{"formula": "B20 RuSi", "case": "neutral antisite Si on the Ru sublattice, 32 atoms per supercell", "xc": "GGA-PBEsol", "remark": "doubtful", "net spin moment of the cell [μB]": 0.269, "largest spin moment on one atom [μB]": 0.028}
{"formula": "Al₂Ti (1 1 1)", "sg": "Fm3̄m, cubic", "case": "film thickness 10.7 Å", "xc": "GGA-PBEsol", "remark": "doubtful: the cells may differ in a second way, such as a distortion that only some of them made, so their differences needn't come from the stated change", "mean distance to the nearest neighbour [Å]": 2.588, "distance between the film's outermost nuclei [Å]": 6.673, "shortest distance between two atoms [Å]": 2.556}
{"formula": "Sc₂InAlN₄", "sg": "P2/m, monoclinic", "case": "at a (001) biaxial strain of -0.5%, indices referred to the ordered structure's axes", "xc": "LDA", "lattice constant a [Å]": 5.281, "lattice constant b [Å]": 3.118, "lattice constant c [Å]": 5.426}
{"formula": "Zn5SeTe4", "sg": "Imm2", "xc": "PET-OMat-S (machine-learned potential)", "bulk modulus [GPa]": 44}